Calculated properties

a-InGaZnO4, O atom (bonded to 1 In, 2 Ga and 1 Zn; to 1 In and 2 Ga without the defect; 3.10 Å from the defect) at an O vacancy holding one H (charge -1; as H on metal; the missing O was bonded to 1 In and 2 Ga; nearest metals Ga at 1.5 Å, Zn at 1.6 Å, Zn at 2.3 Å, Ga at 2.5 Å and Ga at 3.0 Å) by LAK on r²SCAN geometries (remark: such values missed their lab check; a learned potential made the glass; metals trap two of the electrons, and in HSE06 such forms are almost never as stable as charge +1) → ¹⁷O quadrupolar coupling constant C_Q 3.19 MHz